{"compound": "orthorhombic hafnium digermanide", "space_group": "Fddd", "method": "DFT (r2SCAN)", "ΔHf [eV atom⁻¹]": -0.4}
{"compound": "tetragonal Mg2SnTe4", "space_group": "I-4", "method": "r²SCAN+rVV10", "ΔHf [eV atom⁻¹]": -0.6}
{"compound": "ZrTi2O6", "space_group": "Pnma", "method": "DFT (r2SCAN)", "ΔHf [eV atom⁻¹]": -3.5}
{"compound": "Ni2N", "space_group": "P42/mnm", "method": "DFT (r2SCAN)", "ΔHf [eV atom⁻¹]": 0.2}
{"compound": "cubic Mg17Si12", "space_group": "I-43m", "method": "DFT (r2SCAN)", "ΔHf [eV atom⁻¹]": 0.1}
{"compound": "orthorhombic Hf3Pt3In2Sb", "space_group": "Imm2", "method": "DFT (r2SCAN)", "ΔHf [eV atom⁻¹]": -1.0}
{"compound": "monoclinic Lu5MgHf2N8", "space_group": "C2/m", "method": "OFR2", "ΔHf [eV atom⁻¹]": -1.9}
{"compound": "trigonal Fe2Pt7", "space_group": "P-31m", "method": "DFT (r2SCAN)", "ΔHf [eV atom⁻¹]": -0.2}
{"compound": "orthorhombic Ba3SnS", "space_group": "Pnma", "method": "r²SCAN+rVV10", "ΔHf [eV atom⁻¹]": -1.4}
{"compound": "trigonal LuCdZn2As3", "space_group": "P-3m1", "method": "DFT (r2SCAN)", "ΔHf [eV atom⁻¹]": -0.5}
{"compound": "orthorhombic Mg2SbBO6", "space_group": "Pnma", "method": "DFT (r2SCAN)", "ΔHf [eV atom⁻¹]": -2.4}
{"compound": "GeV2F12", "space_group": "P21", "method": "r²SCAN+U+rVV10", "ΔHf [eV atom⁻¹]": -2.8}
{"compound": "Ca2Cu2Al", "space_group": "Immm", "method": "DFT (r2SCAN)", "ΔHf [eV atom⁻¹]": -0.2}
{"compound": "LiMgInTe3", "space_group": "C2221", "method": "HSE06+D3", "ΔHf [eV atom⁻¹]": -0.8}
{"compound": "orthorhombic WNiB2", "space_group": "Cmcm", "method": "DFT (r2SCAN)", "ΔHf [eV atom⁻¹]": -0.3}
{"compound": "tetragonal CaHg2ZnTe4", "space_group": "I-42m", "method": "r²SCAN+rVV10", "ΔHf [eV atom⁻¹]": -0.6}
{"compound": "tetragonal NbAg", "space_group": "P4/nmm", "method": "DFT (r2SCAN)", "ΔHf [eV atom⁻¹]": 0.3}
{"compound": "monoclinic Be2Sn2AsP3", "space_group": "C2", "method": "DFT (r2SCAN)", "ΔHf [eV atom⁻¹]": -0.3}
{"compound": "LiZn2PCl2", "space_group": "I-4m2", "method": "hybrid DFT (HSE06)", "ΔHf [eV atom⁻¹]": -1.1}
{"compound": "Fe4Al3", "space_group": "I4/mmm", "method": "DFT (r2SCAN)", "ΔHf [eV atom⁻¹]": -0.2}
{"compound": "cubic TlPb3Te4", "space_group": "Pm-3m", "method": "DFT (r2SCAN)", "ΔHf [eV atom⁻¹]": -0.4}
{"compound": "AcSBr", "space_group": "R-3m", "method": "r²SCAN+rVV10", "ΔHf [eV atom⁻¹]": -2.5}
{"compound": "ThSi", "space_group": "Fm-3m", "method": "r²SCAN+rVV10", "ΔHf [eV atom⁻¹]": -0.7, "measured": "ThSi (Pnma): formation enthalpy = -30.6 kcal/mol (298 K)"}
{"compound": "orthorhombic zirconium digermanide", "space_group": "Cmmm", "method": "DFT (r2SCAN)", "ΔHf [eV atom⁻¹]": -0.5}
{"compound": "wurtzite copper(I) iodide", "method": "r²SCAN+rVV10", "ΔHf [eV atom⁻¹]": -0.2, "measured": "CuI (F-43m): formation enthalpy = -69.04 kJ/mol (298 K)"}
{"compound": "La3Mg3Ru2", "space_group": "C2/m", "method": "DFT (r2SCAN)", "ΔHf [eV atom⁻¹]": -0.2}
{"compound": "cubic Tm4RhIn", "space_group": "F-43m", "method": "DFT (r2SCAN)", "ΔHf [eV atom⁻¹]": -0.7}
{"compound": "tetragonal ordered AlSb0.5P0.5", "space_group": "I-42d", "method": "r²SCAN+rVV10", "ΔHf [eV atom⁻¹]": -0.4}
{"compound": "tetragonal Hf18Si19", "space_group": "P-4m2", "method": "DFT (LDA)", "ΔHf [eV atom⁻¹]": -0.8}
{"compound": "trigonal Li4Mg2SiSe2", "space_group": "P-3m1", "method": "DFT (r2SCAN)", "ΔHf [eV atom⁻¹]": -1.0}
{"compound": "trigonal Be4PoSe3", "space_group": "P3m1", "method": "r²SCAN+rVV10", "ΔHf [eV atom⁻¹]": -0.7}
{"compound": "trigonal ScGaS3", "space_group": "P31c", "method": "r²SCAN+rVV10", "ΔHf [eV atom⁻¹]": -1.5}